DFT results

InTi3O (Cmmm, no. 65) by AM05 -> mean atomic volume 14.8 Å^3/atom
Ag2GeMoN4 (I-4, no. 82), in the Na2GeMoN4 lattice by r2SCAN+rVV10 -> calculated Eg 1.10 eV